Ba₂ZnGa₄Al₃ (P4̄m2) was studied in DFT (r2SCAN), where its plasma energy (a) equals 4.3 eV and its plasma energy (c) equals 2.9 eV.